Simulation summary

At the PBEsol on HSE06 geometries level, Zn(Si)–Li(i) in Si (charge 0, spin 1/2, about C1 symmetry, nucleus: Si with 4 Si at 2.35 to 2.36 Å, 3.81 Å from the atom with the most spin) (remark: probably depends on the cell's size) shows a net unpaired spin inside the atomic Voronoi polyhedron of 0.017 electrons.

At the PBEsol on HSE06 geometries level, F on O's site next to Ti on Hf's site in HfO2 (space group Pca21) (charge 0, spin 1/2, on the O site with 3 Hf at a mean 2.10 Å, about C1 symmetry, nucleus: F with 1 Ti at 2.15 Å and 2 Hf at 2.26 to 2.27 Å, part of the defect, 2.15 Å from the atom with the most spin) (remark: the electron may be partly the host's own) shows a net unpaired spin inside the atomic Voronoi polyhedron of 0.017 electrons.

At the r²SCAN on HSE06 geometries level, B(C)–N(C) in 3C-SiC (3C polytype, charge +1, spin 1/2, about Cs symmetry, nucleus: Si with 4 C at 1.88 to 1.90 Å, 4.76 Å from the atom with the most spin, mean of 2 alike) shows a net unpaired spin inside the atomic Voronoi polyhedron of 0.011 electrons.

At the r²SCAN on HSE06 geometries level, Mg(Si)–Cu(i) in quartz (SiO2) (space group P3_221) (charge +2, spin 3/2, about C1 symmetry, nucleus: Si with 4 O at 1.59 to 1.68 Å, 1.68 Å from the atom with the most spin) shows a net unpaired spin inside the atomic Voronoi polyhedron of -0.016 electrons.

According to HSE06, Ga(Sn)–Nb(Sn) in rutile SnO2 (charge +1, spin 1/2, about Cs symmetry, nucleus: Sn with 6 O at 2.05 to 2.09 Å, 4.85 Å from the atom with the most spin, mean of 2 alike) has a net unpaired spin inside the atomic Voronoi polyhedron of 0.000 electrons.

At the HSE06 level, Pt on Zr's site in monoclinic ZrO2 (space group P21/c) (charge -3, spin 1/2, about C1 symmetry, nucleus: Zr with 7 O at 2.08 to 2.31 Å and 1 Pt at 2.79 Å, 2.79 Å from the atom with the most spin) (remark: this charge is never the stable one) shows a net unpaired spin inside the atomic Voronoi polyhedron of 0.006 electrons and a d-orbital spin population in the atom's PAW sphere of 0.004 electrons.

According to PBEsol on HSE06 geometries, the Ir(Ti) defect in rutile TiO2 (space group P4_2/mnm) (charge +1, spin 1, about D2h symmetry, nucleus: Ir with 6 O at 1.91 to 1.97 Å, part of the defect and with the most spin) has a net unpaired spin inside the atomic Voronoi polyhedron of 0.964 electrons.

At the r²SCAN on HSE06 geometries level, Au on In's site in zinc-blende InP (space group F-43m) (charge +1, spin 3/2, about Td symmetry, nucleus: In with 4 P at 2.55 to 2.59 Å, 4.14 Å from the atom with the most spin, mean of 12 alike) (remark: the ground state is unsure) shows a net unpaired spin inside the atomic Voronoi polyhedron of 0.012 electrons.

At the DD-PBE0 on HSE06 geometries level, Al(Zr)–W(Hf) in ordered Hf0.5Zr0.5O2 (space group Pc) (polar orthorhombic phase, Hf and Zr in alternate (001) planes, charge 0, spin 1/2, about C1 symmetry, nucleus: Zr with 7 O at 2.03 to 2.31 Å, 3.45 Å from the atom with the most spin) shows a net unpaired spin inside the atomic Voronoi polyhedron of 0.001 electrons.

According to PBEsol on HSE06 geometries, Si(Ga)–V(Ga) in GaAs (charge -1, spin 1/2, about C1 symmetry, nucleus: Ga with 4 As at 2.45 to 2.48 Å, 2.45 Å from the atom with the most spin) has a net unpaired spin inside the atomic Voronoi polyhedron of 0.016 electrons.

At the r²SCAN on HSE06 geometries level, Sr(La)–Y(La) in hexagonal La2O3 (charge 0, spin 1/2, about C1 symmetry, nucleus: La with 7 O at 2.37 to 2.76 Å, 4.42 Å from the atom with the most spin) (remark: a lower, rearranged state exists) shows a net unpaired spin inside the atomic Voronoi polyhedron of 0.001 electrons.